DFT results

Compound; Symmetry; System; Method; Remark; Result
Sr2Ir; -; (110) surface slab, ca. 8 Å thick, outermost iridium exchanged for cobalt; PBEsol+SOC; -; "mean density of states in a window of roughly ±0.2 eV centred on EF 1.319 states/eV per atom; largest on-site spin moment 1.304 Bohr magnetons; maximum magnitude of the site-projected orbital moment 0.191 Bohr magnetons"
TiMo3Se4Te4; P3m1; neutral Te-on-Se antisite (site 4 of 4), 36-atom cell, from the pure elements; r2SCAN+rVV10; -; formation enthalpy 0.76 eV
La2GeI2; No. 164; atomically thin sheet, 1L nanosheet; r2SCAN+D3(BJ); doubtful; hole conductivity effective mass (directional harmonic mean) 0.433 mₑ
In6Ga2PtO8; Fm-3m; Pb substituting for Ga, 1 in 4; DFT-PBEsol; -; "net spin magnetic moment per cell 0.993 Bohr magnetons; largest on-site spin moment 0.044 Bohr magnetons"
KGaPo2; I4/mcm; (101) surface, 11.0 Å film; DFT-PBEsol; -; surface energy 0.29 J m⁻²
RuRh8; I4/mmm; -; MACE-MPA-0 (machine-learned potential); -; enthalpy of formation 0.00 eV/atom
TiV4W; No. 216; Hf-on-vanadium substitution, 1-in-16 replacement; DFT-PBEsol; -; substitution energy 1.32 eV
PtIn2; Fm-3m; -; DFT (LDA); doubtful: it includes the strain energy of another functional's geometry; enthalpy of formation -0.45 eV/atom
Ir5Rh4; I4/mmm; (100) surface, 12.1 Å film; DFT-HSE06; -; mean density of states in a window of roughly ±0.2 eV centred on EF 0.792 states/eV per atom
BaCaMn2O5; No. 123; neutral Ca-on-Mn antisite defect, 36 atoms per supercell, pure elements as reference; DFT-PBEsol; not the ground state; formation enthalpy -1.88 eV
C14 TaV2 (10-10) surface; -; 4.4 Å thick layer; BEEF-vdW; -; work function 4.34 eV
Cu2MoSe4; No. 121; -; DFT-HSE06; -; "calculated width of the largest electronic gap close to EF 1.532 eV; calculated energy gap between occupied and unoccupied states 1.532 eV"
TaNiGa; P31m; -; DFT-HSE06; -; mean density of states in a window of roughly ±0.4 eV centred on EF 0.318 states/eV per atom
CaNi4O8; No. 166; F-on-O substitution (site 1 of 2), 1-in-16 replacement; r2SCAN+rVV10; doubtful: it includes the strain energy of another functional's geometry; substitution energy -1.45 eV
FeAlGe; No. 107; As-on-Ge substitution, 1-in-9 replacement; DFT-PBEsol; -; substitution energy 0.41 eV
LaMo2Si2C; No. 123; -; DFT (LDA); -; mean density of states in a window of roughly ±0.4 eV centred on EF 0.534 states/eV per atom
HfZrN2; No. 187; C-on-N substitution, 12.5% C-doped; DFT-r2SCAN; -; mean density of states in a window of roughly ±0.4 eV centred on EF 0.229 states/eV per atom
In4AlN3P2 (11-20) surface; No. 160; 5.5 Å thick layer; BEEF-vdW; -; calculated smallest direct gap 0.438 eV
Au3In4; C2/m; neutral In vacancy (10-fold site), 28-atom cell; DFT-r2SCAN; -; "average displacement of first-nearest-neighbor atoms away from the defect site -0.063 Å; largest atomic shift in the host crystal 0.202 Å"
Ca2MnI6; -; neutral I monovacancy in a sheet, periodic cell with 36 atoms; DFT (LDA); -; "net spin magnetic moment per cell 19 Bohr magnetons; largest on-site spin moment 4.175 Bohr magnetons"
Sn3Ge4Si5; No. 6; neutral Ge-on-Si antisite defect (site 3 of 5), 24 atoms per supercell, pure elements as reference; DFT-HSE06; doubtful: it includes the strain energy of another functional's geometry; formation enthalpy -0.08 eV
Rh2O3(II)-type Al2O3; -; P-on-Al substitution, 1-in-16 replacement; SevenNet-l3i5 (machine-learned potential); -; substitution energy 6.07 eV
HfTiS2Se2; No. 12; N-on-S substitution, 1-in-12 replacement; optB88-vdW; doubtful: it includes the strain energy of another functional's geometry; substitution energy 0.85 eV
Sc5Se4S (110) surface; No. 87; 12.0 Å thick layer; rMS-RPBEl; -; work function 2.71 eV